{"compound": "system of one B atom and a single unsupported 1H-WS2 sheet without defects", "method": "r²SCAN+rVV10", "remark": "not checked against measurements", "further energy gain over its best ordinary site (at a site where it displaces an atom of the sheet, at coarser settings) [eV]": 1.25}